Calculated properties

## Sb$_{8}$Se$_{3}$S$_{9}$ (P-1), fluorine substitutional on selenium, 2i site at (0.27, 0.3, 0.29)
r²SCAN+rVV10 with HSE06 band edges results
transition level above valence band (+1/-1): 1.27 eV
transition level below conduction band (+1/-1): 0.41 eV